Calculated properties

formula; space group; system; theory; volume per atom [Å^3/atom]
monoclinic Al5CuPt2; Pm; biaxially strained by +3% in the (010) plane; r2SCAN; 14.7
hexagonal TiBaTe3; P6_3/mmc; biaxially strained by +1% in the (0001) plane; r2SCAN; 33.1